As<sub>2</sub>Se<sub>3</sub> glass, one HF molecule, at one cell's bottleneck, centred 2.19 Å from the nearest atom of the undisturbed glass, closest contact H to Se 2.60 Å; transition-state theory on r2SCAN+rVV10 (remark: not checked against measurements; a learned potential made the glass; the gas only turns or shifts at the saddle; a lower path may be missing; uncertain by an order of magnitude or more; a real film may be far more permeable); log10 of the permeability in mol/(m s Pa) (that cell's, dilute gas, 200 °C): -14.9; log10 of the permeability in mol/(m s Pa) (that cell's, dilute gas, 400 °C): -14.6
ZrSiO<sub>4</sub> glass, one H2O molecule; transition-state theory on r2SCAN+rVV10 (remark: not checked against measurements; a learned potential made the glass; for the intact gas, which may also react with the glass; uncertain by an order of magnitude or more; a real film may be far more permeable; in some cells one of the path's saddles is unconfirmed, so the barrier may be too low, or a lower path may be missing); log10 of the permeability in mol/(m s Pa) (dilute gas, 200 °C, median over 5 cells): -21.9; log10 of the permeability in mol/(m s Pa) (dilute gas, 400 °C, median over 5 cells): -20.1; log10 of the permeability in mol/(m s Pa) (dilute gas, 900 °C, median over 5 cells): -18.1
Nb<sub>2</sub>O<sub>5</sub> glass, one Kr atom, at one cell's bottleneck, centred 1.54 Å from the nearest atom of the undisturbed glass, closest contact Kr to O 2.62 Å; transition-state theory on r2SCAN+rVV10 (remark: not checked against measurements; a learned potential made the glass; bonds of the glass change; the gas only turns or shifts at the saddle; uncertain by an order of magnitude or more; a real film may be far more permeable); log10 of the permeability in mol/(m s Pa) (that cell's, dilute gas, 25 °C): -61.3; log10 of the permeability in mol/(m s Pa) (that cell's, dilute gas, 200 °C): -44.0; log10 of the permeability in mol/(m s Pa) (that cell's, dilute gas, 400 °C): -35.2
Hf<sub>2</sub>Si<sub>2</sub>O<sub>5</sub>N<sub>2</sub> glass, one N2 molecule; transition-state theory on r2SCAN on r2SCAN+rVV10 geometries (remark: not checked against measurements; a learned potential made the glass; for the intact gas, which may also react with the glass; uncertain by an order of magnitude or more; a real film may be far more permeable; in some cells the barrier is only a lower bound for its path, or the gas is partly an ion, which semilocal DFT favours); log10 of the permeability in mol/(m s Pa) (dilute gas, 25 °C, median over 5 cells): -67.4; log10 of the permeability in mol/(m s Pa) (dilute gas, 200 °C, median over 5 cells): -48.4; log10 of the permeability in mol/(m s Pa) (dilute gas, 400 °C, median over 5 cells): -38.6; log10 of the permeability in mol/(m s Pa) (dilute gas, 900 °C, median over 5 cells): -28.7
amorphous TiSi2O6, one H2O molecule, at one cell's bottleneck, in a ring of 5 Ti, 7 Si and 12 O atoms, centred 1.82 Å from the nearest atom of the undisturbed glass, closest contact H to O 2.02 Å; transition-state theory on r2SCAN+rVV10 (remark: not checked against measurements; a learned potential made the glass; may hold only below about 10^-4 Pa; one of the path's saddles is unconfirmed, so the barrier may be too low; a lower path may be missing; uncertain by an order of magnitude or more; a real film may be far more permeable); log10 of the permeability in mol/(m s Pa) (that cell's, dilute gas, 25 °C): -13.9
amorphous Y2Si2O7, one Kr atom, at one cell's bottleneck, in a ring of 2 Y, 5 Si and 7 O atoms, centred 1.41 Å from the nearest atom of the undisturbed glass, closest contact Kr to O 2.57 Å; transition-state theory on r2SCAN+rVV10 (remark: not checked against measurements; a learned potential made the glass; bonds of the glass change; a lower path may be missing; uncertain by an order of magnitude or more; a real film may be far more permeable); log10 of the permeability in mol/(m s Pa) (that cell's, dilute gas, 25 °C): -81.7; log10 of the permeability in mol/(m s Pa) (that cell's, dilute gas, 200 °C): -56.8; log10 of the permeability in mol/(m s Pa) (that cell's, dilute gas, 400 °C): -44.2; log10 of the permeability in mol/(m s Pa) (that cell's, dilute gas, 900 °C): -31.4